Calculated properties

Al2O8SnW [Cm, #8] / PBE / heat of formation: -2.29 eV atom⁻¹
boron nitride [Fmm2, #42], -1.2% biaxial strain in the (010) plane / GFN1-xTB (tight binding) / strain energy per atom: 9.274 meV/atom / half-trace of the in-plane stress tensor (compression negative): -13.72 GPa
In9La2Sc [P-3m1, #164], +1% biaxial strain in the (0001) plane / PBEsol / calculated band-gap energy: 0.00 eV
GeO8Si3 [R3m, #160] / LDA / mean atomic volume: 17.7 Å³ per atom
hexagonal-diamond germanium, -1% uniaxial strain along [11-20] / LDA / strain energy per atom: 0.950 meV/atom / longitudinal stress in uniaxial tension (+) or compression (−): -1.438 GPa
InN3ScY [Imm2, #44], -1.6% biaxial strain in the (001) plane / SCAN / calculated band-gap energy: 1.50 eV
KNiPS4 [P42/mnm, #136] / TPSS / calculated band-gap energy: 1.01 eV
Li2CdSb [Fm-3m] / PET-MAD-S 1.6 (machine-learned potential) / lowest optical phonon frequency at Γ (imaginary shown as negative): 63.33 cm⁻¹
Mg2CdZnO4 [P4mm], +1.6% uniaxial strain along [110], other dimensions held / PBEsol / lowest optical phonon frequency at Γ (imaginary shown as negative): 81.70 cm⁻¹
Ge2SeTe [R3m, #160], -3% biaxial strain in the (0001) plane, other dimensions held / PBE0 / calculated band-gap energy: 0.51 eV
CoGe [F-43m] / PW91 / electronic density of states near the Fermi level (within about 0.2 eV): 0.609 states/eV per atom
Mo2W3 [C2/m, #12], -0.8% biaxial strain in the (001) plane / EAM (force field) / mean atomic volume: 15.7 Å³ per atom
InGaP2 [Cm] / PBE / shortest bond length from P to its first coordination sphere: 2.362 Å / longest P bond length in the first coordination shell: 2.567 Å
nickel [Fd-3m, #227] / PBE / electronic density of states near the Fermi level (within about 0.2 eV): 2.083 states/eV per atom / spin polarisation of the electronic states near the Fermi level: -66.84 % / Voigt–Reuss–Hill shear modulus: 77.37 GPa / Young's modulus E in the Hill approximation: 201.6 GPa / C11: 255.3 GPa / C12: 127.6 GPa; vs experiment: Ni (Fm-3m): Young's modulus 214 GPa (cold drawn); Ni (fcc, Fm-3m): shear modulus 76 GPa
LiO6Te2 [Fd-3m, #227] / r²SCAN / electronic density of states near the Fermi level (within about 0.4 eV): 0.062 states/eV per atom
GeO2Zn [Pnma, #62] / LDA / mean atomic volume: 14.5 Å³ per atom
Cs2CuF6Sb [P4/mmm, #123] / PBE+U / harmonic mean of the directional hole effective masses: 1.809 mₑ
tungsten triselenide [Pm-3m, #221] / PW91 (remark: doubtful) / average electron speed at the Fermi level: 5.426 10⁵ m/s
CrPtS4 [P2/m, #10], +3% biaxial strain in the (100) plane, other dimensions held / rVV10 / calculated band-gap energy: 0.00 eV
AlBP2 [Pmma, #51] / LDA / mean atomic volume: 18.2 Å³ per atom
Tl6SiGeF14 [Cmmm], at 1.5 GPa / revPBE / electron effective mass: 0.48 mₑ
HgMn2Ni4Si [R-3m, #166] / SevenNet-l3i5 (machine-learned potential) / mean atomic volume: 12.7 Å³ per atom
Cl2OSr2 [Cmmm, #65] / LDA / lowest optical phonon frequency at Γ (imaginary shown as negative): 35.86 cm⁻¹
rhombohedral BaTiO3 [R3m], at 10 GPa / PBE / lattice constant a: 5.609 Å / cell parameter along the c axis: 6.879 Å / crystallographic density Dx: 6.199 g/cm^3 / mean nearest-neighbor separation: 2.079 Å / shortest bond length from Ba to its first coordination sphere: 2.765 Å / longest Ba bond length in the first coordination shell: 2.849 Å; vs experiment: BaTiO3 (perovskite, P4mm) at ambient pressure: density 6 g/cm³ (approximate); BaTiO3 (rhombohedral, R3m) at ambient pressure: a = 5.656, c = 6.951 Å (hexagonal axes)
SnMo2ReS8 [P3m1] / LDA (remark: doubtful: it includes the strain energy of another functional's geometry) / heat of formation: -0.79 eV atom⁻¹
Lu2Si3N4O3 [P-421m] / r²SCAN / lowest optical phonon frequency at Γ (imaginary shown as negative): 60.28 cm⁻¹
MgCd3Sn2O6 [P3m1] / PBEsol / mean atomic volume: 16.4 Å³ per atom
thortveitite-type manganese pyrovanadate, +1.5% uniaxial strain along [100] / PBE (remark: doubtful: the gap is so narrow that the bands may be inverted) / harmonic mean of the directional hole effective masses: 0.822 mₑ
Co6Fe6NiPt [P4mm, #99], -1.5% uniaxial strain along [100] / MACE-MPA-0 (machine-learned potential) / mean atomic volume: 11.9 Å³ per atom
AlGaP2 [P-4m2, #115], +0.75% uniaxial strain along [100] / PBE+D3(BJ) / strain energy per atom: 0.451 meV/atom / longitudinal stress in uniaxial tension (+) or compression (−): 0.948 GPa
Pt2PAsSe6 [Cm] / LDA (remark: doubtful: it includes the strain energy of another functional's geometry) / heat of formation: -0.12 eV atom⁻¹
CoFeNi [Imm2, #44] / BLYP / electronic density of states near the Fermi level (within about 0.2 eV): 1.165 states/eV per atom / average electron speed at the Fermi level: 2.402 10⁵ m/s / spin polarisation of the electronic states near the Fermi level: -74.26 % / maximum site-projected spin moment: 2.634 μ_B